According to PET-OMAD-S (machine-learned potential), SnGe$_5$ (space group P2$_1$/m) has a formation energy per atom of 0.03 eV atom⁻¹.
At the SevenNet-0 (machine-learned potential) level, SnNi$_5$Se$_2$ (space group I4/mmm) (remark: doubtful: it includes the strain energy of another functional's geometry) shows a formation energy per atom of -0.30 eV atom⁻¹.
According to r2SCAN+rVV10, Zr4CoAg (space group P4/mcc) has a formation energy per atom of -0.11 eV atom⁻¹.
According to MS1, Al$_3$Ag$_8$ (space group C2/m) has a formation energy per atom of -0.15 eV atom⁻¹.